Compound  Case  Method  Hirshfeld charge on the Ir in the first reactant [e]  P-H distance (reacting bond in the second reactant) [Å]  P-H Mayer bond order (reacting bond in the second reactant)  Hirshfeld charge on the P in the second reactant [e]
oxidative addition of PH3 to Ir(acac)(CO)2 to form IrH(acac)(PH2)(CO)2 in the gas phase  acac: acetylacetonate  ωB97X-D3(BJ)  0.09  1.42  0.98  0.02